Simulation summary

crystal	space group	system	theory	result
Zn6Co6Mg	No. 71	neutral Co vacancy (site 1 of 2), supercell size: 26 atoms	DFT-PBEsol	mean density of states in a window of roughly ±0.4 eV centred on E_F 0.780 states/eV per atom; spin polarization P close to the Fermi level -46.80 %; net spin magnetic moment per cell 13.34 Bohr magnetons; largest single-site spin moment (m_max) 1.416 Bohr magnetons
ZrHfAsP	No. 187	Se replacing P, substitution level 1/8	DFT-r2SCAN	mean density of states in a window of roughly ±0.4 eV centred on E_F 0.287 states/eV per atom
AgAuZrHf	No. 99	neutral Au-on-Zr antisite, supercell size: 32 atoms	r²SCAN+SOC	mean density of states in a window of roughly ±0.4 eV centred on E_F 0.532 states/eV per atom
Fe2Co	P-6m2	Cu substituting for Co, 1 in 18	DFT-r2SCAN	mean density of states in a window of roughly ±0.4 eV centred on E_F 1.000 states/eV per atom; spin polarization P close to the Fermi level -72.47 %; net spin magnetic moment per cell 128 Bohr magnetons; largest single-site spin moment (m_max) 2.810 Bohr magnetons
AlZnPdTi	No. 216	-	DFT-PBEsol	mean density of states in a window of roughly ±0.4 eV centred on E_F 0.648 states/eV per atom
AlInScY	No. 99	-	HSE03	mean density of states in a window of roughly ±0.4 eV centred on E_F 0.493 states/eV per atom
Mo3Ga3B	Imm2	-	HSE12s	mean density of states in a window of roughly ±0.4 eV centred on E_F 0.562 states/eV per atom
AuRu2Y3	No. 123	Cd replacing Au, substitution level 1/4	DFT-PBEsol	mean density of states in a window of roughly ±0.4 eV centred on E_F 0.522 states/eV per atom